Computed values

Crystal; Space group; Method; Remark; Result
Y3Pd2Zn7; No. 166; r2SCAN meta-GGA; metallic, and in good metals electrons carry most of the heat; "ratio of bulk to shear moduli (K/G) 2.58; speed of sound (longitudinal) 4.36 km s⁻¹; transverse wave speed c_T 2.20 km s⁻¹; average elastic wave velocity v_m 2.47 km s⁻¹; Θ_D 281 K; κ_L,min 0.71 W m⁻¹ K⁻¹"
RbNa2(O2)2; No. 1; r2SCAN meta-GGA; -; "saturation magnetization 0.11 T; degree of spin polarisation at the Fermi energy -100 %"
Sr2Pd3; No. 64; r2SCAN meta-GGA; -; "average QTAIM charge of Sr 1.33 e; average QTAIM charge of Pd -0.89 e"
RuOBr2; No. 71; r2SCAN+rVV10; -; max. atomic-sphere spin moment m_s 0.59 Bohr magnetons
Na3MoO3N; No. 31; r2SCAN meta-GGA; -; "average QTAIM charge of Na 0.88 e; average QTAIM charge of Mo 2.47 e; average QTAIM charge of O -1.25 e; average QTAIM charge of N -1.34 e"
Hf4RhN2; No. 63; r2SCAN meta-GGA; -; ρλ product along the least favorable axis 44.4 ×10⁻¹⁶ Ω m²
Ba2AgTeO6; No. 225; r2SCAN meta-GGA; -; "450 nm reflectance 7 %; 550 nm reflectance 1 %; 633 nm reflectance 30 %; 650 nm reflectance 30 %"
Ca4AsSe2Cl; I4/mmm; HSE06 hybrid DFT; -; calculated electronic band gap 2.22 eV
Y2Co2IrB6; No. 65; r2SCAN meta-GGA; -; "4d-projected electron count per Y site in the occupied bands 2.0; occupied Y 4d band centre relative to E_F -3.55 eV; 3d-projected electron count per Co site in the occupied bands 7.8; occupied Co 3d band centre relative to E_F -1.74 eV; 5d-projected electron count per Ir site in the occupied bands 7.8; occupied Ir 5d band centre relative to E_F -3.27 eV"
C16H14N8S2; P21/c; r2SCAN+rVV10 shifted to the HSE06 gap; -; "RI at 589 nm (5° from the c axis) 1.68; index of refraction for b-polarized light (589 nm) 1.91; index of refraction at 589 nm approximately perpendicular to the bc-plane 2.03"
Al2WO6; No. 136; r2SCAN shifted to the HSE06 gap; -; "real part of the refractive index at 589 nm with the electric field perpendicular to c 2.15; RI at 589 nm (along c) 2.28"
Sr2YCo2GaO7; No. 46; r2SCAN+U; -; average electron effective mass 0.73 m₀
V2Ru3Si; Cmmm; r2SCAN meta-GGA; -; "Ru–Si nearest-neighbor distance 2.50 angstrom; V–Ru nearest-neighbor distance 2.54 angstrom"
CrFe2Ni9; No. 123; r2SCAN meta-GGA; -; "volume dependence of the magnetic moment, ∂ln m/∂ln V 1.04; bulk modulus B 195 GPa"
Ta8Ir; No. 139; r2SCAN meta-GGA; -; "L* value 81; CIE 1976 a* coordinate 0.00; colour coordinate b* 5; C*_ab 5"
Co2PtAl3; No. 123; r2SCAN meta-GGA; -; "shear modulus 98.1 GPa; Young modulus 250 GPa; Poisson's ratio (μ) 0.28; density 8.73 g/cm³; bulk modulus B 186 GPa; Ranganathan–Ostoja-Starzewski anisotropy index 0.57"
RbAmI6; No. 2; r2SCAN+rVV10; -; net magnetic moment μ 0.75 μB per atom
NiInZrSe3; No. 11; r2SCAN meta-GGA; -; formation energy per atom -0.93 eV atom⁻¹
ZnBeTe2; Pmn21; r2SCAN+rVV10; -; "shear modulus 32.6 GPa; Young modulus 81.9 GPa; Poisson's ratio (μ) 0.26; density 5.45 g/cm³; bulk modulus B 56.1 GPa; Ranganathan–Ostoja-Starzewski anisotropy index 0.50"
Y12Ni6In; Im-3; r2SCAN meta-GGA; -; "average QTAIM charge of Y 1.25 e; average QTAIM charge of Ni -1.85 e; average QTAIM charge of In -2.52 e"
Na4Co7(PO4)6; No. 8; r2SCAN+U; -; "convex hull distance ΔE_hull 4 meV/atom; density 3.79 g/cm³"
CaCoP; No. 12; r2SCAN meta-GGA; -; "imaginary dielectric function ε_2 (interband only) at 3 eV 5.4; imaginary dielectric function ε_2 (interband only) at 5 eV 6.0"
ScHf; Pmmn; r2SCAN meta-GGA; -; "L* value 78; CIE 1976 a* coordinate -1; colour coordinate b* -2; C*_ab 3"
KCe2CuS5; I4/mcm; r2SCAN shifted to the HSE06 gap; -; "real part of the refractive index at 589 nm with the electric field perpendicular to c 2.60; RI at 589 nm (along c) 2.29"
Tl3Pb2PaS6; No. 12; r2SCAN+rVV10; -; "average Bader volume of Tl 30.4 Å3; average Bader volume of Pb 24.6 Å3; average Bader volume of Pa 18.9 Å3; average Bader volume of S 28.4 Å3"
Mg3In2Sn3; Immm; r2SCAN meta-GGA; -; average volume per atom 24.1 Å³/atom
Tl2CdGeSe4; No. 121; r2SCAN + spin-orbit coupling; -; "spin splitting ΔE_VB 0.00 meV; spin-splitting energy ΔE (CB) 0.00 meV"
Ni2PtTe6; No. 12; r2SCAN+rVV10; -; elastic stiffness constant C46 7.9 GPa
CsFe2F6; No. 62; r2SCAN+U shifted to the HSE06 gap; -; "calculated offset of the absorption onset above the band gap 0.00 eV; optical absorption edge at 10 μm⁻¹ (direct transitions only) 1.45 eV; 589 nm absorption coefficient due to k-conserving transitions 0.00 per μm; photovoltaic efficiency limit of a 0.5 μm film from direct optical transitions 7.8 %"
Y3Co4Si4; No. 217; r2SCAN meta-GGA; -; formation energy per atom -0.68 eV atom⁻¹
Li4RhH6; R-3c; r2SCAN meta-GGA; -; "width of the energy range where the principal components of Re ε differ in sign 0.00 eV; interband ε_2 averaged over 800–2500 nm 9.6"
Na8As2Te; No. 71; r2SCAN+rVV10; -; average volume per atom 24.4 Å³/atom